DFT results

PBEsol on HSE06 geometries gives the O_i–H_i center in InGaZnO4 (P2/m) (Ga and Zn ordered in rows, charge 0, spin 1/2, about C1 symmetry, nucleus: Ga with 4 O at 1.82 to 1.86 Å, 1.82 Å from the atom with the most spin) (remark: this charge is never the stable one) a quadrupole coupling eQVzz/h of ⁶⁹Ga of -13.8 MHz and a net spin on the atom (in its Voronoi cell) of -0.002 electrons.
hybrid DFT (HSE06) gives the Se_O defect in monoclinic HfO2 (O site with Hf coordination number 4 and average bond distance 2.20 Å, supercell moment 1 μB for charge +5, 0 μB for charge +4) (remark: it has rearranged away from the named sites; one charge is never the lowest (negative U); an unsure charge correction; the host itself traps this carrier about as well) a transition level above valence band (+5/+4) of 0.05 eV and a transition level below conduction band (+5/+4) of 5.67 eV.
PBE0-D3(BJ)//ωB97X-D3(BJ) gives the gas-phase dissociative electron attachment e⁻ + GaMe2(OPh) → GaMe2⁻ + OPh (remark: not checked against measurements) a thermochemical threshold energy at 0 K of 2.45 eV.
DFT (r2SCAN) gives a freestanding 1.84 nm (111) film of Al (Fm-3m) (8-layer slab at 300 K, current in the [10-1] direction, from site projections within atomic spheres) a share of the ballistic conductance (layer 1 from the top) of 14.2 %, a share of the ballistic conductance (layer 2 from the top) of 12.1 %, a share of the ballistic conductance (layer 3 from the top) of 12.0 % and a share of the ballistic conductance (layer 4 from the top) of 11.7 %.
r2SCAN with semicore states predicts that an O atom (bonded to 1 In, 1 Ga and 1 Zn at 1.82 to 2.08 Å) in a-In–Ga–Zn–O with cation ratio In:Ga:Zn = 2:2:1 (quenched sample no. 5, free of defects) (remark: such values missed their lab check; a learned potential made the glass) has a quadrupole coupling C_Q of ¹⁷O of 4.95 MHz.
r2SCAN molecular dynamics gives the recoil ejection of CH3 from the surface of α-cristobalite SiO2(101) with 4.9 Si-CH3 per nm² (4.817 eV center-of-mass recoil of CH3 along the outward normal, with its C atom 0.70 Å below the highest atom and 1 C-Si bond to the substrate, cell area 1.63 nm², T = 0 K, one trajectory) a magnetic moment within the CH3's atomic spheres (at 6.97 fs) of 0.00 μB, a magnetic moment within the CH3's atomic spheres (at 16.66 fs) of 0.00 μB, a magnetic moment within the CH3's atomic spheres (at 28.66 fs) of 0.32 μB and a magnetic moment within the CH3's atomic spheres (at 48.16 fs) of 0.41 μB.
rev-vdW-DF2 gives the decomposition of TiCl2* into TiCl* and Cl* over Si/Ti-terminated TiSi2(131) in the C54 phase (lattice constants ordered a < b < c) (remark: this method missed its lab check; the saddle has no imaginary mode on a rigid slab) an activation barrier from the adsorbed reactant of 1.15 eV.
transition-state theory on r2SCAN+rVV10 gives bis(ethylbenzene)molybdenum adsorbed on a full inhibitor layer of pyridine (bound by pyridine → C5H4N* + ½ H2; 4.5 per nm²), less one molecule per cell, on pristine TiN(100) (1.78 nm² periodic slab model) (remark: not checked against measurements; a structure isn't fully relaxed; with estimated vibrations) a log10 of the rate constant of molecular desorption in s⁻¹ (150 °C) of 11.8.